{"compound": "Si3N4/GaN structure with polar interfaces", "system": "N atom (bonded to 3 Ga at 1.87 to 1.88 Å; 3.6 Å from the defect's centre; 0.8 Å into the GaN from the interface at the N face (000-1) of GaN) at a Si dangling bond (backed by three N) (charge 0; spin moment 1 μB; 1.0 Å into the amorphous Si3N4 from the interface at the N face (000-1) of GaN) in a stack", "method": "PBEsol ΔSCF on HSE06 geometries", "remark": "atoms' shifts narrowly missed their lab check; one small model of the interface", "initial-state contribution to the N 1s core-level shift relative to the mean line position inside defect-free GaN [eV]": -0.83, "core-hole screening term in the nitrogen 1s photoemission shift from the mean line inside the GaN before the defect is introduced [eV]": 0.01}